First-principles data

[DFT (r2SCAN)] amorphous InGaZnO4, Ga atom (neighbours O at 1.83, 1.83 and 1.85 Å; nearest metal Zn at 3.03 Å; 1.85 Å from the defect) with the most spin in its sphere at an O vacancy (charge +1; the missing O was bonded to 1 In, 1 Ga and 1 Zn; nearest metals Ga at 1.9 Å, Zn at 2.3 Å, In at 2.5 Å, Zn at 3.2 Å and In at 3.4 Å) (remark: not checked against measurements; a learned potential made the glass; it may ionize in a larger cell; this method's Ga and In couplings were 30 to 70% too small in two measured radicals; the isotropic part lacks core polarization; this form is never the stable one in HSE06): isotropic component of the ⁶⁹Ga hyperfine coupling tensor = 1852 MHz, smallest-magnitude ⁶⁹Ga A-tensor principal value = 1791 MHz, ⁶⁹Ga hyperfine tensor eigenvalue of second-largest magnitude = 1792 MHz, ⁶⁹Ga hyperfine principal value (largest in magnitude) = 1972 MHz
[DFT (r2SCAN)] non-crystalline In-Ga oxide of metal composition In:Ga = 1:5, Ga atom (neighbours O at 1.81, 1.85, 1.87 and 1.89 Å; nearest metal Ga at 3.10 Å; 4.29 Å from the defect) at an O vacancy (charge +1; the missing O was bonded to 4 Ga; nearest metals Ga at 1.9 Å, Ga at 2.1 Å, Ga at 2.4 Å, Ga at 2.4 Å and Ga at 3.2 Å) (remark: not checked against measurements; a learned potential made the glass; this method's Ga and In couplings were 30 to 70% too small in two measured radicals; the isotropic part lacks core polarization; this form is never the stable one in HSE06): isotropic component of the ⁶⁹Ga hyperfine coupling tensor = 101 MHz, smallest-magnitude ⁶⁹Ga A-tensor principal value = 97.0 MHz, ⁶⁹Ga hyperfine tensor eigenvalue of second-largest magnitude = 98.0 MHz, ⁶⁹Ga hyperfine principal value (largest in magnitude) = 107 MHz
[DFT (r2SCAN)] non-crystalline Ga-Zn oxide of metal composition Ga:Zn = 5:1, Ga atom (neighbours O at 1.84, 1.86, 1.87 and 1.89 Å; nearest metal Ga at 3.00 Å; 4.53 Å from the defect) at an O vacancy holding one H (charge 0; as H on metal; the missing O was bonded to 3 Ga; nearest metals Ga at 1.7 Å, Ga at 2.2 Å, Ga at 2.4 Å, Ga at 3.1 Å and Zn at 3.5 Å) (remark: not checked against measurements; a learned potential made the glass; this method's Ga and In couplings were 30 to 70% too small in two measured radicals; the isotropic part lacks core polarization; this form is never the stable one in HSE06): isotropic component of the ⁶⁹Ga hyperfine coupling tensor = 97.0 MHz, smallest-magnitude ⁶⁹Ga A-tensor principal value = 94.0 MHz, ⁶⁹Ga hyperfine tensor eigenvalue of second-largest magnitude = 94.0 MHz, ⁶⁹Ga hyperfine principal value (largest in magnitude) = 104 MHz
[DFT (r2SCAN)] amorphous InGaZnO_x (In/Ga/Zn molar ratio 1/1/2), Ga atom (neighbours O at 1.83, 1.84, 1.87 and 1.95 Å; nearest metal Zn at 2.81 Å; 4.54 Å from the defect) at an O vacancy (charge +1; the missing O was bonded to 1 In, 1 Ga and 2 Zn; nearest metals Ga at 1.9 Å, Zn at 1.9 Å, In at 2.1 Å, Zn at 2.4 Å and In at 3.3 Å) (remark: not checked against measurements; a learned potential made the glass; it may ionize in a larger cell; this method's Ga and In couplings were 30 to 70% too small in two measured radicals; the isotropic part lacks core polarization; this form is never the stable one in HSE06): isotropic component of the ⁶⁹Ga hyperfine coupling tensor = 114 MHz, smallest-magnitude ⁶⁹Ga A-tensor principal value = 111 MHz, ⁶⁹Ga hyperfine tensor eigenvalue of second-largest magnitude = 111 MHz, ⁶⁹Ga hyperfine principal value (largest in magnitude) = 119 MHz
[LAK on r2SCAN geometries] amorphous Ga-Zn oxide (Ga:Zn = 1:1), Ga atom (neighbours O at 1.81, 1.81, 1.86 and 1.92 Å; nearest metal Zn at 2.95 Å; 4.54 Å from the defect) at an O vacancy (charge +1; the missing O was bonded to 2 Ga and 1 Zn; nearest metals Ga at 1.7 Å, Ga at 1.9 Å, Zn at 2.6 Å, Zn at 2.8 Å and Ga at 3.3 Å) (remark: not checked against measurements; a learned potential made the glass; it may ionize in a larger cell; the isotropic part lacks core polarization; this form is never the stable one in HSE06): isotropic component of the ⁶⁹Ga hyperfine coupling tensor = 84.0 MHz, smallest-magnitude ⁶⁹Ga A-tensor principal value = 80.0 MHz, ⁶⁹Ga hyperfine tensor eigenvalue of second-largest magnitude = 80.0 MHz, ⁶⁹Ga hyperfine principal value (largest in magnitude) = 92.0 MHz
[DFT (r2SCAN)] amorphous In-Ga-Zn oxide (In:Ga:Zn = 1:4:1), Ga atom (neighbours O at 1.83, 1.83, 1.84 and 1.87 Å; nearest metal Ga at 3.00 Å; 4.42 Å from the defect) at an O vacancy (charge +1; the missing O was bonded to 1 In and 2 Ga; nearest metals In at 1.2 Å, Ga at 2.6 Å, Ga at 3.1 Å, Ga at 3.3 Å and Zn at 3.4 Å) (remark: not checked against measurements; a learned potential made the glass; this method's Ga and In couplings were 30 to 70% too small in two measured radicals; the isotropic part lacks core polarization; this form is never the stable one in HSE06): isotropic component of the ⁶⁹Ga hyperfine coupling tensor = 29.1 MHz, smallest-magnitude ⁶⁹Ga A-tensor principal value = 27.9 MHz, ⁶⁹Ga hyperfine tensor eigenvalue of second-largest magnitude = 28.2 MHz, ⁶⁹Ga hyperfine principal value (largest in magnitude) = 31.1 MHz
[DFT (r2SCAN)] non-crystalline Ga-Zn oxide of metal composition Ga:Zn = 2:1, Ga atom (neighbours O at 1.86, 1.86, 1.89 and 1.99 Å; nearest metal Ga at 3.05 Å; 3.23 Å from the defect) at an O vacancy (charge +1; the missing O was bonded to 3 Ga; nearest metals Ga at 1.6 Å, Ga at 1.9 Å, Ga at 2.1 Å, Zn at 3.2 Å and Ga at 3.2 Å) (remark: not checked against measurements; a learned potential made the glass; this method's Ga and In couplings were 30 to 70% too small in two measured radicals; the isotropic part lacks core polarization; this form is never the stable one in HSE06): isotropic component of the ⁶⁹Ga hyperfine coupling tensor = 67.8 MHz, smallest-magnitude ⁶⁹Ga A-tensor principal value = 64.7 MHz, ⁶⁹Ga hyperfine tensor eigenvalue of second-largest magnitude = 65.3 MHz, ⁶⁹Ga hyperfine principal value (largest in magnitude) = 73.4 MHz
[DFT (r2SCAN)] amorphous Ga2O3, Ga atom (neighbours O at 1.84, 1.85, 1.85 and 1.91 Å; nearest metal Ga at 2.91 Å; 6.9 Å from the defect) at an O vacancy holding one H (charge 0; as H on metal; the missing O was bonded to 3 Ga; nearest metals Ga at 1.8 Å, Ga at 1.8 Å, Ga at 1.9 Å, Ga at 3.1 Å and Ga at 3.7 Å) (remark: not checked against measurements; a learned potential made the glass; this method's Ga and In couplings were 30 to 70% too small in two measured radicals; the isotropic part lacks core polarization; this form is never the stable one in HSE06): isotropic component of the ⁶⁹Ga hyperfine coupling tensor = 59.9 MHz, smallest-magnitude ⁶⁹Ga A-tensor principal value = 57.0 MHz, ⁶⁹Ga hyperfine tensor eigenvalue of second-largest magnitude = 57.2 MHz, ⁶⁹Ga hyperfine principal value (largest in magnitude) = 65.6 MHz